Simulation summary

| Formula | Symmetry | Case | Functional | D(E) averaged from about 0.2 eV below to about 0.2 eV above E_F [states/eV per atom] |
|---|---|---|---|---|
| Pt2Cu3Ga2 | #160 | at the lattice parameters of Pt2Cu3Al2 | GGA-PBEsol | 0.402 |